DFT results

Q: What does DFT-r2SCAN give for Ca2FeB10 (calcium iron boride) (Pbam)?
A: The N(E_F) is 0.032 per eV per atom.

Task: estimate the DFT-r2SCAN result for SrGa2(SeO3)4 (P-1).
Answer: energy separation between the two highest valence bands 0.02 eV

Task: estimate the DFT-r2SCAN result for intermetallic CaPd4Ga2Al (R-3m).
Answer: magnitude of the Ga quadrupole coupling constant 28.6 MHz, highest Ga NQR frequency 14.3 MHz, aluminum electric field gradient (V_zz) -0.76 ×10²¹ V/m², η of the EFG at Al 0.00, magnitude of the Al quadrupole coupling constant 2.70 MHz and highest Al NQR frequency 0.811 MHz

Q: What does DFT-r2SCAN give for Zr5Sb3 (zirconium antimonide) (Pnma)?
A: The formation energy is -0.8 eV/atom.